DFT results

gaseous HI⁺, doublet, cation of: hydrogen iodide by ωB97X-D3(BJ) → r(I-H) 1.625 Å
gas-phase formation of RhH(acac)I(CO) from Rh(acac)(CO) and HI via oxidative addition, acac: acetylacetonate by ωB97X-D3(BJ) → I···H distance for the cleaved bond in the product 2.89 Å, I–H Mayer bond order in the product (broken bond) 0.03, r_Rh–I (new bond, product geometry) 2.57 Å, Mayer bond order between the newly bonded Rh and I atoms in the product 1.01, r_Rh–H (new bond, product geometry) 1.49 Å, Mayer bond order between the newly bonded Rh and H atoms in the product 0.95
reactant complex of the gas-phase oxidative addition Ir(EtCp) + HI → IrH(EtCp)I, spin triplet by ωB97X-D3(BJ) → length of the I–H bond that is cleaved in the reaction 1.62 Å, iodine-hydrogen bond order from Mayer analysis for the bond that the reaction breaks 0.93, d(Ir–I) for the bond formed by the reaction 2.54 Å, Mayer bond order of the new Ir–I bond made by the reaction 0.73, d(Ir–H) for the bond formed by the reaction 3.39 Å, Mayer bond order of the new Ir–H bond made by the reaction 0.03
the transition state of the gas-phase oxidative addition Ir(EtCp) + HI → IrH(EtCp)I, triplet path by ωB97X-D3(BJ) → I···H separation in the bond undergoing cleavage 1.64 Å, I-H Mayer bond order (breaking bond) 0.88, length of the forming Ir–I bond 2.59 Å, Mayer bond index for the forming Ir-I bond 0.63, length of the forming Ir–H bond 2.53 Å, Mayer bond index for the forming Ir-H bond 0.09
vapor-phase conversion of Ru(C6H6) into RuH(C6H6)I via HI oxidative addition by ωB97X-D3(BJ) → internuclear distance of the reacting I–H bond in the second reactant 1.61 Å, MBO(I–H) for the reacting bond in the second reactant 0.99, Hirshfeld atomic charge q(I) in the second reactant -0.06 e
vapor-phase conversion of Co(CO)3 into CoHI(CO)3 via HI oxidative addition by ωB97X-D3(BJ) (remark: the path may end in a higher isomer of the product) → I···H distance for the cleaved bond in the product 3.95 Å, I–H Mayer bond order in the product (broken bond) 0.04, r_Co–I (new bond, product geometry) 2.51 Å, Mayer bond order between the newly bonded Co and I atoms in the product 0.88, r_Co–H (new bond, product geometry) 1.48 Å, Mayer bond order between the newly bonded Co and H atoms in the product 0.78
pre-reactive complex for the oxidative addition reaction RhCl(CO) + HI → RhHClI(CO) in the gas phase, spin triplet by ωB97X-D3(BJ) → length of the I–H bond that is cleaved in the reaction 1.61 Å, iodine-hydrogen bond order from Mayer analysis for the bond that the reaction breaks 0.94, d(Rh–I) for the bond formed by the reaction 2.79 Å, Mayer bond order of the new Rh–I bond made by the reaction 0.44, d(Rh–H) for the bond formed by the reaction 3.11 Å, Mayer bond order of the new Rh–H bond made by the reaction 0.00
gas-phase oxidative addition Ru(cymene) + HI → RuH(cymene)I, cymene: p-cymene by ωB97X-D3(BJ) → internuclear distance of the reacting I–H bond in the second reactant 1.61 Å, MBO(I–H) for the reacting bond in the second reactant 0.99, Hirshfeld atomic charge q(I) in the second reactant -0.06 e